First-principles data

Calculations on RhNiAgIr3 [Amm2, no. 38] with RPA@r2SCAN yield a formation energy from the elements of 0.4 eV/atom. With r2SCAN, we obtain for ScHfIn4 [F-43m, no. 216] a D(E) averaged from about 0.2 eV below to about 0.2 eV above E_F of 0.458 states/eV per atom. With WC, we obtain for Ge4RuP4 [P1, no. 1] (uniaxial [100] strain of -0.75%) a calculated lowest direct bandgap of 1.205 eV. Calculations on IrCo4Ni2 [R3m] (-2% biaxial strain in the (0001) plane) with r2SCAN yield a calculated band-gap energy of 0.0 eV. Calculations on WCo4Rh4 [Cm, no. 8] (-1% (100) biaxial strain) with HSE12 yield a D(E) averaged from about 0.2 eV below to about 0.2 eV above E_F of 0.359 states/eV per atom, a spin polarisation in the vicinity of the Fermi level of -34.08 % and a largest atomic spin magnetic moment of 2.304 μ_B. With HSE06, we obtain for Mn2FeSn3 [Cmmm] (remark: doubtful) a formation energy from the elements of 0.0 eV/atom. With B3LYP, we obtain for AcLaTl2Te3Se [Cm] (Cm order with 50% unlike pairs) a calculated band-gap energy of 2.3 eV. Calculations on TaTi4W5 [P4/mmm, no. 123] with TM yield a D(E) averaged from about 0.2 eV below to about 0.2 eV above E_F of 1.474 states/eV per atom.